Formula & Symmetry & Case & Method & Remark & Result \\
\hline
Co2Ru & Immm & - & DFT (PBEsol) & - & calculated band-gap energy 0.00 eV \\
Li2TaNbO6 & Pmm2 & neutral Nb-on-Ta antisite, 40-atom cell & vdW-DF3-opt2 & - & calculated largest energy gap near the Fermi level 1.947 eV; calculated energy separation between the highest filled and lowest empty states 1.947 eV \\
Bi2La3S & P-3m1 & (11-20)-oriented surface, 4.5 Å thick film & r2SCAN meta-GGA & - & work function φ 2.91 eV \\
V2Pd & P4/nmm & (100) surface, 7.4 Å film & DFT (PBEsol) & - & magnetic moment 0.25 μ_B/atom \\
Pt5PdZn2 & Pbam & neutral Pt vacancy (site 2 of 3), 32-atom cell & DFT (PBEsol) & - & electronic density of states near the Fermi level (within about 0.4 eV) 0.793 states/eV per atom \\
AuBaMgZn & R3m & (11-20)-oriented surface, 7.0 Å thick film & mBEEF & doubtful: it includes the strain energy of another functional's geometry & surface energy per unit area 0.65 J/m2 \\
HP-clinoenstatite magnesium metasilicate & - & Si-site Ag (Ag_Si), substituted fraction x = 1/8 & r2SCAN meta-GGA & - & net spin magnetization integrated over the cell 1 μB; highest spin moment of any atom 0.613 μB \\
AgO6Sr2W & C2/m & Sr-site La (La_Sr), substituted fraction x = 1/6 & r2SCAN meta-GGA & - & electronic density of states near the Fermi level (within about 0.4 eV) 0.202 states/eV per atom \\